Computed values

* Hf<sub>2</sub>Ag<sub>3</sub>CuP<sub>4</sub> (Cm, monoclinic): AM05 (remark: doubtful: it includes the strain energy of another functional's geometry) energy of mixing from Cu2HfP2 and Ag2HfP2 in the P-3m1 structure 19.82 meV/atom